DFT results

compound  space group  case  method  result
rhombohedral MgCdZn3Se5  R3m, No. 160  (11-20)-oriented surface, slab thickness = 8.2 Å  HSE  theoretical smallest direct gap 2.982 eV
trigonal BaPb2Ti3O9  P3m1, No. 156  -  GGA-PBE  hole mass (harmonic mean over directions) 1.712 m_e; highest zone-centre vibration of the computed cell 766.2 cm⁻¹